Simulation summary

LuGe in P21/m was studied in r2SCAN, where its volume per atom equals 21.0 Å³/atom.
an Al6P5Sb(1 0 0) slab in C2 (17.7 Å film) was studied in r2SCAN, where its valence band maximum below the vacuum level equals 5.51 eV.